Simulation summary

HSE06 predicts that In2NP (space group P3m1) has a computed E_g of 0.00 eV.
HSE06 gives HgMg₂O₃ (space group P4₂/mmc) a computed E_g of 1.94 eV.
HSE06 gives B₂AlP₂As (space group I-4m2) a computed E_g of 1.35 eV.
PBEsol gives Ba2HfS2Se2 (space group I4/mmm) (+2.4% biaxial strain in the (001) plane) a computed E_g of 0.49 eV.
HSE06 gives MoHfTiSi₆ (space group P2) a computed E_g of 0.00 eV.
HSE06 predicts that AgPdYGe₂ (space group I-4m2) has a computed E_g of 0.00 eV.
PBEsol gives Zr₃Te (space group P4/mmm) a computed E_g of 0.00 eV.
PBEsol+DMFT predicts that SrCo2As2 (space group I4/mmm) has a computed E_g of 0.00 eV.
EV93 gives LuY₃Ba₄O₁₀ (space group Cm) a computed E_g of 3.34 eV.
DD-r2SCANH+SOC predicts that Tl₂Li₃Br₅ (space group C2/m) (+1% biaxial strain parallel to (001), zero out-of-plane strain) has a computed E_g of 4.78 eV.
TM predicts that ordered V₅In₀.₅Ga₀.₅ (space group C2/m) (remark: doubtful: the cell isn't fully relaxed) has a computed E_g of 0.00 eV.
mBJ predicts that Sc3AlN4 (space group Cmmm) (-1.5% biaxial strain in the (001) plane) has a computed E_g of 1.16 eV.
LDA gives In₂Ag₂SeS₃ (space group C2) ((001)-plane biaxial strain: +1%) (remark: doubtful: the gap is so narrow that the bands may be crossed or inverted) a computed E_g of 0.03 eV.
r2SCAN0 gives Sr₃SeO₆ (space group R-3) a computed E_g of 5.87 eV.
PBEsol predicts that Ag₂Cu₃Ni (space group P-3m1) (uniaxial strain ε = +2% along [0001]) has a computed E_g of 0.00 eV.
HISS predicts that PtBa₂ (space group R-3m) has a computed E_g of 0.00 eV.